Calculated properties

At the r2SCAN level, HfMnRh6 (P4/mmm) shows a sizes of spin moments (with spin-orbit coupling, Mn) of 3.82 μB.

According to r2SCAN, OsOF3 (P212121) has a sizes of spin moments (with spin-orbit coupling, Os) of 0.73 μB.